First-principles data

DFT-HSE06 gives H interstitial near the interface of SiO₂ and Si₀.₅Ge₀.₅(001) strained to Si (5.4 Å into the amorphous SiO2 from interface 1, bonded to 1 O at charge +1, bonded to 1 Si at charge -1) (remark: one site in one model; one charge is only metastable; its depth differs with its charge; this method missed its lab check) a thermodynamic charge transition level ε(+1/0) referenced to the Si₀.₅Ge₀.₅ valence band maximum of 0.96 eV, a depth of the (+1/0) level below the Si₀.₅Ge₀.₅ conduction band minimum of -0.23 eV, a +1/0 trap level above the valence band edge of amorphous SiO₂ of 5.28 eV, a trap depth below the conduction band of amorphous SiO₂, +1/0 transition of 2.19 eV, a thermodynamic charge transition level ε(0/-1) referenced to the Si₀.₅Ge₀.₅ valence band maximum of -0.09 eV and a depth of the (0/-1) level below the Si₀.₅Ge₀.₅ conduction band minimum of 0.83 eV.